Computed values

According to HSE06, orthorhombic Al2NAs in Pmn21 has a calculated band gap of 0.00 eV. At the r2SCAN+SOC level, the (010) facet of orthorhombic NbW3Mo in Fmm2 (d_slab = 4.5 Å) shows a calculated band gap of 0.00 eV. At the r2SCAN level, tetragonal Pd2ZrSi2 in I4/mmm shows a calculated band gap of 0.00 eV. At the HSE06 level, orthorhombic La2Au in Pnma shows a calculated band gap of 0.00 eV. At the HSE06 level, a film, in (100) orientation, of Hf2In5 (approx. thickness 10 Å, Zn instead of the outermost In) shows a calculated band gap of 0.00 eV. At the r2SCAN level, the (11-20) surface of Zr4Sb2AsP in P-3m1 (9.6 Å film) shows a calculated band gap of 0.00 eV. At the PBEsol+DMFT level, a 2D sheet of monoclinic Ca2MnBr6 in C2/m (layer number N = 1) shows a calculated band gap of 4.82 eV. At the HSE06 level, the (100) facet of orthorhombic Ni2AuZn in Pmmn (d_slab = 8.5 Å) shows a calculated band gap of 0.00 eV. At the HSEsol level, Hf3Nb2C3N2 in I4/mmm shows a calculated band gap of 0.00 eV. At the HSE06 level, Ir2Rh2Zn2AlIn in P-42m shows a calculated band gap of 0.00 eV. According to r2SCAN, a film, in (11-20) orientation, of Mn2ZnC (ca. 8 Å thick, in the ordered crystal's own setting, outermost Mn sites occupied by Fe) has a calculated band gap of 0.00 eV. At the PBEsol level, the (11-20) facet of rhombohedral Ba2AuP in R-3m (d_slab = 13.9 Å) shows a calculated band gap of 0.47 eV. According to HSE06, the (111) facet of cubic Ti6Sn2O in Fm-3m (d_slab = 9.5 Å) has a calculated band gap of 0.00 eV. According to PBEsol+DMFT, the (100) facet of orthorhombic CoTeO3 in Pnma (d_slab = 12.0 Å) (remark: not the ground state) has a calculated band gap of 3.87 eV. According to HSE06, the (10-10) surface of Ti6AuAs2 in P-62m (12.1 Å film) has a calculated band gap of 0.00 eV. At the r2SCAN+SOC level, the (11-20) surface of GeSi3C in R-3m (5.4 Å film) shows a calculated band gap of 0.00 eV. At the HSE06 level, FeRuPd6Ni4 in C2/m shows a calculated band gap of 0.00 eV. According to PBEsol, the (110) surface of Fe2CoNi4 in I4/mmm (8.7 Å film) has a calculated band gap of 0.00 eV. According to HSE06, monoclinic Al2Si2S5O in Cm has a calculated band gap of 2.89 eV. At the HISS level, a (0001) film of Au8AgZn6 (about 11 Å thick (on the ordered crystal's own axes)) shows a calculated band gap of 0.00 eV. At the SG4 level, orthorhombic LiCa5Zn5Sn in Imm2 shows a calculated band gap of 0.00 eV. At the PBEsol level, the (100) facet of tetragonal HfPtPdCu in I-4m2 (d_slab = 7.9 Å) shows a calculated band gap of 0.00 eV. At the PBE0 level, tetragonal BeZnCuGaSe4 in I-4 shows a calculated band gap of 3.03 eV. According to HSE06, the (001) surface of TaPt3Ni in C2/c (4.4 Å film) has a calculated band gap of 0.00 eV.